| formula | symmetry | theory | average volume per atom [Å³/atom] |
|---|---|---|---|
| InGaAs₂ | Aem2, No. 39 | DFT (r2SCAN) | 25.5 |